Computed values

Si(100)-(2×1), with one Cl on each dimer atom, one impact of a neutral 25 eV Kr atom, incident along the normal, aimed at a point 0.1 Å from the highest Si atom, on a line that passes 0.75 Å from Cl 1.9 Å above the top and 0.10 Å from Si at the top, slab at 0 K; r2SCAN+rVV10 on r2SCAN geometries (remark: not checked against measurements; one trajectory, not a mean); energy of the relaxed post-impact slab and all outgoing species at rest, relative to the initial slab plus the isolated projectile: 5.03 eV